Simulation summary

LDA gives V_{S}^{0} (next to 2 Hf and 1 Zr) in a sheet of Hf2ZrS6 (supercell size: 27 atoms) (remark: doubtful) a net spin magnetisation per cell of 0.243 μB and a maximum spin magnetic moment on a single atom of 0.021 μB.
r²SCAN predicts that cubic Al3GaAs4 [P-43m, cubic] (remark: doubtful: it includes the strain energy of another functional's geometry) has a heat of formation of -0.59 eV atom⁻¹.
MACE-MPA-0 (machine-learned potential) predicts that orthorhombic NaLaHf2O6 [Imm2, orthorhombic] has a cell volume per atom of 13.4 Å³ per atom.
LDA predicts that WC-type tungsten mononitride has an electronic DOS in a window of about ±0.2 eV centered on the Fermi energy of 0.489 states/eV per atom and a Fermi velocity averaged over the Fermi surface of 7.355 10⁵ m/s.
GGA-PBE gives the (010) surface of Ca2ZnSn [Amm2] (6.5 Å film) an electronic DOS in a window of about ±0.2 eV centered on the Fermi energy of 0.500 states/eV per atom.
GGA-PBEsol predicts that the (11-20) surface of NiFe [P-6m2] (7.4 Å film) has a nearest-neighbor distance averaged over all atoms of 2.413 Å, an extent of the slab's atomic coordinates along the surface normal of 6.122 Å and a shortest interatomic distance of 2.403 Å.
PET-OMAD-S (machine-learned potential) predicts that the (0 1 0) facet of monoclinic GeSiO4 [P21/c, monoclinic] (4.3 Å thick layer) has a surface energy σ of 1.09 J/m^2.
MACE-MPA-0+D3(BJ) (machine-learned potential) predicts that MgZnSnO4 [Pmc21] has a heat of formation of -2.08 eV atom⁻¹.
LDA gives V_{Si}^{0} (site 8 of 9) in rhombohedral Si9C [R3m, rhombohedral] (supercell size: 40 atoms) an electronic DOS in a window of about ±0.4 eV centered on the Fermi energy of 0.167 states/eV per atom.
MACE-MPA-0 (machine-learned potential) predicts that orthorhombic Ni2AlAs [Pmc21, orthorhombic] has a lowest zone-centre optic mode frequency (negative when imaginary) of 105.0 1/cm.
Stillinger-Weber (force field) gives monoclinic HgZn5Te6 [Cm, monoclinic] (remark: without LO-TO splitting) a maximum zone-center phonon frequency (no LO-TO splitting) of 275 1/cm.
PET-MAD-S 1.6 (machine-learned potential) predicts that rhombohedral In5NAs4 [R3m, rhombohedral] has a heat of formation of -0.18 eV atom⁻¹.
SCAN gives the (10-10) surface of Al6As5P [P31m] (6.0 Å film) an ionisation energy of 5.75 eV.
HSE06@PBE predicts that triclinic Mg6ZnCdS8 [P-1, triclinic] has a theoretical band gap of 2.66 eV.
GGA-PBE gives the (0 1 0) facet of M'-type yttrium tantalate (5.5 Å thick layer) a CBM depth below vacuum of 2.96 eV.
LDA gives the (10-10) facet of trigonal WMo2 [P-3m1, trigonal] (15.4 Å thick layer) an electronic DOS in a window of about ±0.2 eV centered on the Fermi energy of 0.636 states/eV per atom.
r²SCAN+D3(BJ) predicts that La_{Th} in tetragonal thorium germanate [I41/amd, tetragonal] (1 in every 6 substituted) has a net spin magnetisation per cell of 1 μB and a maximum spin magnetic moment on a single atom of 0.084 μB.
GGA-PBEsol predicts that the (11-20) surface of HgZnTe2 [R3m] (8.9 Å film) has a theoretical band gap of 1.09 eV.
GGA-PBE predicts that a neutral Sn-on-Zn antisite in a sheet of Sn2ZnO3 (36-atom cell, from the pure elements) has a ΔEf of -0.10 eV.
r²SCAN gives a sheet of 1T-HfS2 [P-3m1] (1 layer) a theoretical band gap of 1.55 eV. Measurements on HfS2 (P-3m1) find a band gap of 1.96 eV (n-type).
r²SCAN+D3(BJ)-ATM predicts that orthorhombic BaAg2GeSe4 [I222, orthorhombic] has a compression modulus of 40 GPa.
GGA-PBE gives V_{N}^{0} (next to 6 Sc) in cubic Sc3AlN4 [Pm-3m, cubic] (supercell size: 32 atoms) (remark: doubtful) a net spin magnetisation per cell of 0.287 μB and a maximum spin magnetic moment on a single atom of 0.012 μB.
LDA gives a neutral O vacancy in 2H-AuAlO2 [P63/mmc] (32-atom cell, from the pure elements) (remark: doubtful: it includes the strain energy of another functional's geometry) a ΔEf of 4.68 eV.
r²SCAN+D3(BJ) predicts that an ultrathin sheet of monoclinic Bi2Sb4Te9 [Cm, monoclinic] (layer number N = 1) has a heat of formation of -0.11 eV atom⁻¹.